{"compound": "Mo₃Nb₂", "space_group": "C2/m", "system": "ε_[100] = +1%, uniaxial", "method": "r²SCAN", "lattice constant a [Å]": 13.33, "lattice constant b [Å]": 4.501, "lattice constant c [Å]": 2.780, "density [g/cm³]": 9.535, "mean distance to the nearest neighbour [Å]": 2.755, "shortest distance from Mo to its first shell of neighbours [Å]": 2.737}
{"compound": "FePO₃", "space_group": "R3m", "method": "RPBE", "largest spin moment on one atom [μB]": 3.784}
{"compound": "SiSSe", "space_group": "P3m1", "system": "constrained to the GeSSe lattice", "method": "PET-OMat-S+D3(BJ) (machine-learned potential)", "shear modulus (Hill average) [GPa]": 20.49, "Young's modulus (Hill average) [GPa]": 50.53, "elastic constant C11 [GPa]": 112.8, "elastic constant C12 [GPa]": 30.67, "elastic constant C13 [GPa]": 8.12, "elastic constant C33 [GPa]": 29.83}
{"compound": "NiScSr₂O₅", "space_group": "Ima2", "method": "PBE+U", "lattice constant a [Å]": 15.18, "lattice constant b [Å]": 5.953, "lattice constant c [Å]": 5.753}
{"compound": "Cs2MnTe2", "space_group": "Ibam", "system": "-1.5% uniaxial strain along [010]", "method": "HSE06", "largest spin moment on one atom [μB]": 4.487}
{"compound": "L12 TiPt3", "space_group": "Pm-3m", "method": "PBEsol", "mean Fermi velocity [10⁵ m/s]": 2.658, "shear modulus (Hill average) [GPa]": 125.8, "Young's modulus (Hill average) [GPa]": 326.3, "elastic constant C11 [GPa]": 388.1, "elastic constant C12 [GPa]": 207.5, "elastic constant C44 [GPa]": 157.1}
{"compound": "Mo₂W₂S₇Se", "space_group": "Pm", "system": "ε_[010] = -3%, uniaxial", "method": "HSE06@PBE", "calculated smallest direct gap [eV]": 1.731}
{"compound": "indium monophosphide", "space_group": "P6₃mc", "system": "constrained to the InAs lattice", "method": "MACE-MPA-0 (machine-learned potential)", "bulk modulus [GPa]": 39, "measured": "unstrained InP (cubic, F-43m): bulk modulus 71 GPa"}